Simulation summary

Compound; Symmetry; Functional; Result
MnAmI6; C2/m; r2SCAN+U+rVV10; "occupation n_3d per Mn atom 5.3; occupied Mn 3d band centre relative to E_F -3.94 eV; occupation n_6d per Am atom 2.2; occupation n_5f per Am atom 6.3; occupied Am 5f band centre relative to E_F -1.14 eV; occupation n_5p per I atom 5.2"
Y₃MnGa₁₂; P4/mmm, no. 123; r2SCAN; "occupation n_4d per Y atom 2.4; occupied Y 4d band centre relative to E_F -2.71 eV; occupation n_3d per Mn atom 5.6; occupied Mn 3d band centre relative to E_F -3.17 eV; occupation n_4s per Ga atom 1.1; occupied Ga 4s band centre relative to E_F -6.13 eV"
SrRuOsP₂; I4̄m2, no. 119; r2SCAN; "occupation n_4d per Ru atom 7.6; occupied Ru 4d band centre relative to E_F -2.94 eV; occupation n_5d per Os atom 7.3; occupied Os 5d band centre relative to E_F -3.21 eV; occupation n_3p per P atom 3.6; occupied P 3p band centre relative to E_F -4.75 eV"
CuCd(SeO₃)₂; P2₁/c, no. 14; r2SCAN+U; "occupation n_2p per O atom 5.0; centre of gravity of the occupied O 2p states with respect to the top of the valence band -2.82 eV"
Ba₂LaFeO₆; Fm3̄m, no. 225; r2SCAN+U; "occupation n_5p per Ba atom 5.9; centre of gravity of the occupied Ba 5p states with respect to the top of the valence band -10.89 eV; occupation n_5d per La atom 1.4; centre of gravity of the occupied La 5d states with respect to the top of the valence band -2.51 eV; occupation n_4f per La atom 0.3; centre of gravity of the occupied La 4f states with respect to the top of the valence band -1.46 eV"
Pt₆Cu₅Au; Immm, no. 71; r2SCAN; "occupation n_5d per Pt atom 9.1; occupied Pt 5d band centre relative to E_F -2.90 eV; occupation n_3d per Cu atom 9.7; occupied Cu 3d band centre relative to E_F -2.29 eV; occupation n_5d per Au atom 9.6; occupied Au 5d band centre relative to E_F -4.56 eV"
Ba3YFe2O9; P3m1; r2SCAN+U; "occupation n_2p per O atom 5.1; centre of gravity of the occupied O 2p states with respect to the top of the valence band -2.64 eV"
Ba₂Zn₃Si; Fmmm, no. 69; r2SCAN; "occupation n_5p per Ba atom 6.0; occupied Ba 5p band centre relative to E_F -13.86 eV; occupation n_3d per Zn atom 10; occupied Zn 3d band centre relative to E_F -7.42 eV; occupation n_3p per Si atom 4.3; occupied Si 3p band centre relative to E_F -1.91 eV"